* BaMg2Cu2 (I4/mmm, #139), +0.75% [001] uniaxial strain: PET-OMat-S (machine-learned potential) (remark: without LO-TO splitting) highest zone-center phonon 230 cm⁻¹